Simulation summary

We ran r2SCAN+rVV10 on a single Ru adatom on the Cu(111) surface alloy with 25 at.% Ti in the outermost layer (remark: the added element's arrangement is assumed) and found that its distance to the nearest Cu atom (at the easiest hop's saddle) is 2.34 Å, its height above the clean surface's outermost atom (at the easiest hop's saddle) is 1.52 Å, its Bader charge (at the easiest hop's saddle) is -0.59 e and its magnitude of its Hirshfeld spin moment (at the easiest hop's saddle) is 1.31 μB.